Computed values

Crystal	Case	Functional	Remark	Intrinsic coercive field for forward switching, from the steepest slope of the energy path [MV/cm]	Intrinsic coercive field from max. dE/dP along the path, backward switching [MV/cm]
Gd-doped wurtzite GaN with Gd on 33.3% of cation sites	(0001) film with ε_xx = ε_yy = -2% in the film plane, one Ga32Gd16N48 SQS supercell, all dipoles reversed together via the layered hexagonal structure	LDA	the same calculation in r2SCAN+rVV10 missed its lab check; real films switch at far lower fields	38.9	39.0